| Crystal | Case | Functional | Remark | E_ads of the molecule (negative = bound) [eV] |
|---|---|---|---|---|
| non-crystalline SiO₂ with 4.1 surface OH groups per square nanometer | Co(CO)3(NO) adsorbed on a full inhibitor layer of (dimethylamino)trimethylsilane (bound by SiMe3(NMe2) + H* → SiC3H9* + C2H7N; 2.8 per nm²), less one molecule per cell,, slab cell with a surface area of 1.45 nm² | HSE06-D3(BJ)//r2SCAN+rVV10 | not checked against measurements; its electronic state is in doubt; one patch of a glass that a learned potential made; the slab has a lower form | -0.55 |
| tungsten (110) surface with an ordered (2×1) oxygen adlayer in three-fold hollows at half-monolayer coverage | bis(ethylcyclopentadienyl)ruthenium adsorbed on a full inhibitor layer of (dimethylamino)trimethylsilane (bound by SiMe3(NMe2) → SiC3H9* + C2H6N*; 1.2 per nm²), slab cell with a surface area of 1.70 nm² | r2SCAN+rVV10 | not checked against measurements | -1.09 |
| clean TiN (100) facet | GaCl3 adsorbed on a full inhibitor layer of butanethiol (bound by BuSH → C4H9S* + ½ H2; 5.6 per nm²), slab cell with a surface area of 1.78 nm² | optB88-vdW//r2SCAN+rVV10 | not checked against measurements; the reference layer relaxed to a lower form | -0.47 |
| a-HfO₂ surface covered with fluorine at 6.7 atoms/nm² | tetrakis(dimethylamido)hafnium adsorbed, slab cell with a surface area of 1.19 nm² | ωB97M-V//r2SCAN+rVV10 | not checked against measurements; one patch of a glass that a learned potential made; the slab has a lower form | -3.04 |
| bare (0001) face of ruthenium | bis(cyclopentadienyl)cobalt adsorbed on a full inhibitor layer of acetylacetone (enol) (bound by Hacac → C5H7O2* + ½ H2; 2.5 per nm²), less one molecule per cell,, slab cell with a surface area of 1.57 nm² | rev-vdW-DF2//r2SCAN+rVV10 | not checked against measurements | -1.10 |
| bare (111) face of copper | tricarbonyl(trimethylenemethane)ruthenium adsorbed on a full inhibitor layer of HCOOH (bound by HCOOH → CHO2* + ½ H2; 6.7 per nm²), less one molecule per cell,, slab cell with a surface area of 1.48 nm² | optB88-vdW//r2SCAN+rVV10 | not checked against measurements | -0.89 |